Computed values

According to PBEsol, Bi2ZrWO8 in C2 (-1.2% biaxial strain in the (010) plane) has a largest Zr–ligand distance in the first coordination shell of 2.271 angstrom and an out-of-plane strain ε⊥ for the (010) orientation of 1.169 %.
According to PBEsol, baddeleyite (ZrO2) (+1.2% uniaxial strain along [100]) has a largest Zr–ligand distance in the first coordination shell of 2.257 angstrom and a mean strain normal to the load axis of -0.299 %.
At the r2SCAN+D3(BJ) level, Hf2ZrS2Se4 in Cm (at 4 GPa) shows a largest Zr–ligand distance in the first coordination shell of 2.681 angstrom and a volume change of -8.662 %.
According to PBE+D3(BJ), ordered Hf0.5Zr0.5Se1.25Te0.75 in Pm (+2.4% biaxial strain in the (100) plane) has a largest Zr–ligand distance in the first coordination shell of 2.926 angstrom and an out-of-plane strain ε⊥ for the (100) orientation of -0.992 %.